{"formula": "KMgP", "sg": "P4/nmm", "xc": "a calculation of Eu²⁺'s light (r2SCAN+U ΔSCF and a learned potential's force constants)", "Eu²⁺ emission bandwidth at 300 K [meV]": 237}
{"formula": "SrAl2S4", "sg": "P21", "xc": "a calculation of Eu²⁺'s light (r2SCAN+U ΔSCF and a learned potential's force constants)", "Eu²⁺ emission bandwidth at 300 K [meV]": 174}
{"formula": "NaLiIBr", "sg": "P3m1", "xc": "a calculation of Eu²⁺'s light (r2SCAN+U ΔSCF and a learned potential's force constants for a structure that it relaxed and DFT didn't)", "Eu²⁺ emission bandwidth at 300 K [meV]": 157}